Computed values

## Si₈BAs (space group P1, #1), compare: mixture
PBE against the same mixture results
E(compound) − E(competing-phase mixture) in DFT-PBE: 38 meV/atom